| formula | case | theory | result |
|---|---|---|---|
| an intermediate of the gas-phase reaction MoO2Br2 + Si(NH2)3 → MoO2Br + SiBr(NH2)3 | doublet, with both the old and the new bonds; second reactant: a molecular model of a K centre, which is a threefold Si with an unpaired electron; surface modeled: silicon nitride | ωB97X-D3(BJ) | entropy at 298 K and 1 bar relative to the separated reactants -168.3 J/(mol K); total Hirshfeld charge on the first reactant's atoms -0.37 e; net spin population on the first reactant's atoms 0.97 |
| reactant complex of the gas-phase reaction Al(CH3CH(CH3)O)(CH3)2 + cyclo[OSiH2OSiH2] → Al(OSiH2OSiH2OCH(CH3)2)(CH3)2 | singlet; second reactant: a molecular model of a siloxane ring of two Si; surface modeled: silica | ωB97X-D3(BJ) | entropy at 298 K and 1 bar relative to the separated reactants -194.9 J/(mol K); Al-Si distance (additional bond between the two reactants) 2.72 Å; Al-Si Mayer bond order (additional bond between the two reactants) 0.18; Al-H distance (additional bond between the two reactants) 1.70 Å; Al-H Mayer bond order (additional bond between the two reactants) 0.49; total Hirshfeld charge on the first reactant's atoms 0.16 e |
| reactant complex of the gas-phase reaction Ru(dmbd)(CO)2 + Si(NH2)(OSiH3)3 → RuH(NHSi(OSiH3)3)(dmbd)(CO)2 | singlet; second reactant: a molecular model of an amino group on oxide; surface modeled: silicon oxynitride; dmbd: 2,3-dimethylbutadiene | ωB97X-D3(BJ) | entropy at 298 K and 1 bar relative to the separated reactants -232.3 J/(mol K); total Hirshfeld charge on the first reactant's atoms -0.09 e |
| intermediate of the gas-phase ligand exchange Ni(CH2CHCH2)Cp + AlH3 → NiH(CH2CHCH2) + AlH2Cp | spin multiplicity 1, containing both the breaking and the forming bonds | ωB97X-D3(BJ) | entropy at 298 K and 1 bar relative to the separated reactants -150.9 J/(mol K); Ni-Al distance (additional bond between the two reactants) 2.53 Å; Ni-Al Mayer bond order (additional bond between the two reactants) 0.28; total Hirshfeld charge on the first reactant's atoms 0.13 e |
| product complex of the gas-phase silylation RuCp2 + SiH4 → Ru(SiH3)Cp + CpH | multiplicity = 1 | ωB97X-D3(BJ) | entropy at 298 K and 1 bar relative to the separated reactants -140.2 J/(mol K); total Hirshfeld charge on the first reactant's atoms 0.15 e |
| reactant complex of the gas-phase ligand exchange MoCp2Cl2 + AlH3 → MoHCp2Cl + AlH2Cl | multiplicity = 1 | ωB97X-D3(BJ) | entropy at 298 K and 1 bar relative to the separated reactants -159.0 J/(mol K); total Hirshfeld charge on the first reactant's atoms 0.36 e |
| reactant complex of the gas-phase protolysis Ir(EtCp)(chd) + HCOOH → Ir(HCOO)(chd) + EtCpH | singlet; EtCpH: 1-ethylcyclopentadiene, chd: 1,3-cyclohexadiene | ωB97X-D3(BJ) | entropy at 298 K and 1 bar relative to the separated reactants -154.9 J/(mol K); total Hirshfeld charge on the first reactant's atoms 0.06 e |
| exit-channel complex of the gas-phase NbBr5 + AlH(CH3)2 → NbHBr4 + Al(CH3)2Br ligand exchange | multiplicity = 1 | ωB97X-D3(BJ) | entropy at 298 K and 1 bar relative to the separated reactants -162.6 J/(mol K); Br-Al distance (additional bond between the two reactants) 2.45 Å; Br-Al Mayer bond order (additional bond between the two reactants) 0.57; total Hirshfeld charge on the first reactant's atoms 0.06 e |
| reactant complex (RC) for the ligand-exchange reaction Rh(CH2CHCH2)(CO)2 + AlH3 → RhH(CO)2 + AlH2(CH2CHCH2) in the gas phase | multiplicity = 1 | ωB97X-D3(BJ) | entropy at 298 K and 1 bar relative to the separated reactants -148.0 J/(mol K); Rh-Al distance (additional bond between the two reactants) 2.59 Å; Rh-Al Mayer bond order (additional bond between the two reactants) 0.42; total Hirshfeld charge on the first reactant's atoms 0.35 e |
| reactant complex (RC) of HF(g) + cyclo[OSiH2OSiH2](g) → HOSiH2OSiH2F(g) | singlet; second reactant: a molecular model of a siloxane ring of two Si; surface modeled: silica | ωB97X-D3(BJ) | entropy at 298 K and 1 bar relative to the separated reactants -104.7 J/(mol K); total Hirshfeld charge on the first reactant's atoms -0.13 e |
| the reactant complex of the gas-phase oxidative addition IrH(CO)3 + NH3 → IrH2(NH2)(CO)3 | singlet | ωB97X-D3(BJ) | entropy at 298 K and 1 bar relative to the separated reactants -137.6 J/(mol K); total Hirshfeld charge on the first reactant's atoms -0.24 e |
| post-abstraction complex for GaF3 + SiH3 → GaF2 + SiH3F (gas phase) | spin doublet | ωB97X-D3(BJ) | entropy at 298 K and 1 bar relative to the separated reactants -120.9 J/(mol K); total Hirshfeld charge on the first reactant's atoms -0.26 e; net spin population on the first reactant's atoms 0.99 |
| MoOCl4···HOSiH2OSiH2OH reactant complex on the gas-phase pathway to MoO(OSiH2OSiH2OH)Cl3 + HCl | singlet; second reactant: a molecular model of a pair of neighbouring silanols; surface modeled: silica | ωB97X-D3(BJ) | entropy at 298 K and 1 bar relative to the separated reactants -177.2 J/(mol K); total Hirshfeld charge on the first reactant's atoms -0.01 e |
| the reactant complex of the gas-phase reaction HfCp2Cl2 + Si(NH2)4 → Hf(NHSi(NH2)3)CpCl2 + CpH | singlet; second reactant: a molecular model of an amino group; surface modeled: silicon nitride | ωB97X-D3(BJ) | entropy at 298 K and 1 bar relative to the separated reactants -183.4 J/(mol K); total Hirshfeld charge on the first reactant's atoms -0.12 e |
| the reactant complex of the gas-phase ligand exchange MoOCl3 + Al(CH3)3 → MoO(CH3)Cl2 + Al(CH3)2Cl | doublet | ωB97X-D3(BJ) | entropy at 298 K and 1 bar relative to the separated reactants -206.9 J/(mol K); O-Al distance (additional bond between the two reactants) 1.92 Å; O-Al Mayer bond order (additional bond between the two reactants) 0.53; total Hirshfeld charge on the first reactant's atoms -0.12 e; net spin population on the first reactant's atoms 0.98 |
| an intermediate of the gas-phase ligand exchange MoF6 + TiCl4 → MoClF5 + TiCl3F | singlet, with both the old and the new bonds | ωB97X-D3(BJ) | entropy at 298 K and 1 bar relative to the separated reactants -146.5 J/(mol K); total Hirshfeld charge on the first reactant's atoms -0.02 e |
| exit-channel complex of the gas-phase TaF5 + SiH2Cl2 → TaClF4 + SiH2ClF ligand exchange | multiplicity = 1 | ωB97X-D3(BJ) | entropy at 298 K and 1 bar relative to the separated reactants -149.4 J/(mol K); total Hirshfeld charge on the first reactant's atoms -0.08 e |
| product complex of the gas-phase reaction HfCpCl3 + Si(OCH3)(OSiH3)3 → Hf(OSi(OSiH3)3)Cl3 + cyclo[CH(CH3)CHCHCHCH] | singlet; second reactant: a molecular model of a methoxy group; surface modeled: silica | ωB97X-D3(BJ) | entropy at 298 K and 1 bar relative to the separated reactants -243.2 J/(mol K); Hf-Si distance (additional bond between the two reactants) 3.55 Å; Hf-Si Mayer bond order (additional bond between the two reactants) 0.12; Hf-H distance (additional bond between the two reactants) 2.34 Å; Hf-H Mayer bond order (additional bond between the two reactants) 0.17; total Hirshfeld charge on the first reactant's atoms 0.22 e |
| the reactant complex of the gas-phase ligand exchange GaF3 + Al(CH3)2Cl → GaClF2 + Al(CH3)2F | singlet | ωB97X-D3(BJ) | entropy at 298 K and 1 bar relative to the separated reactants -167.2 J/(mol K); Ga-C distance (additional bond between the two reactants) 2.02 Å; Ga-C Mayer bond order (additional bond between the two reactants) 0.78; total Hirshfeld charge on the first reactant's atoms -0.19 e |
| product-side complex in the gas-phase protolytic ligand exchange Rh(CH2CHCH2)(CO)2 + HCl → RhCl(CO)2 + CH3CHCH2 | multiplicity = 1 | ωB97X-D3(BJ) | entropy at 298 K and 1 bar relative to the separated reactants -128.2 J/(mol K); total Hirshfeld charge on the first reactant's atoms 0.30 e |
| reactant complex of the gas-phase oxidative addition Rh(C2H4)(acac) + NH3 → RhH(C2H4)(acac)(NH2) | singlet; acac: acetylacetonate | ωB97X-D3(BJ) | entropy at 298 K and 1 bar relative to the separated reactants -151.6 J/(mol K); total Hirshfeld charge on the first reactant's atoms -0.23 e |
| reactant complex (RC) for the ligand-exchange reaction ZrCl4 + Zn(C2H5)2 → Zr(C2H5)Cl3 + Zn(C2H5)Cl in the gas phase | multiplicity = 1 | ωB97X-D3(BJ) | entropy at 298 K and 1 bar relative to the separated reactants -170.8 J/(mol K); Cl-Zn distance (additional bond between the two reactants) 2.77 Å; Cl-Zn Mayer bond order (additional bond between the two reactants) 0.15; total Hirshfeld charge on the first reactant's atoms -0.13 e |
| reactant complex of the gas-phase reaction HfCp2Cl2 + Si(OH)2(OSiH3)2 → Hf(OSi(OH)(OSiH3)2)Cp2Cl + HCl | singlet; second reactant: a molecular model of a geminal silanol; surface modeled: silica | ωB97X-D3(BJ) | entropy at 298 K and 1 bar relative to the separated reactants -199.8 J/(mol K); total Hirshfeld charge on the first reactant's atoms 0.08 e |
| reactant complex of the gas-phase reaction Ru(cyclo[CHCHCHCHN])(EtCp) + C6H5OH → Ru(OC6H5)(EtCp) + cyclo[CHCHCHCHNH] | singlet; second reactant: a molecular model of a phenolic hydroxyl; surface modeled: an oxidised carbon mask, or a resist | ωB97X-D3(BJ) | entropy at 298 K and 1 bar relative to the separated reactants -184.5 J/(mol K); total Hirshfeld charge on the first reactant's atoms 0.10 e |